DFT results

Compound & Space group & Theory & Result \\
\hline
MoP2Se2 & P63/mmc & r²SCAN+D4 & volume 20.8 Å³ per atom \\
fluorite PaO$_2$ & - & PBEsol with the coupling to phonons & Sommerfeld coefficient γ 7.73 mJ/(mol K²) \\
PbPt$_2$O$_4$ & Pnma & r2SCAN meta-GGA & energy of formation -0.74 eV per atom \\
TaO$_2$(ClO$_2$) & C2 & r²SCAN+rVV10 & volume 15.1 Å³ per atom \\